Calculations on IrRu3 in No. 59 with r²SCAN yield a permittivity at 633 nm (ε1) of 9.9 and a permittivity at 633 nm (ε2) of 48.